First-principles data

We ran PBEsol on Hf2TiNb3N6 (P3m1) (+3% uniaxial strain along [11-20]) and found that its N(E) within ~0.4 eV of EF is 0.397 states/eV per atom.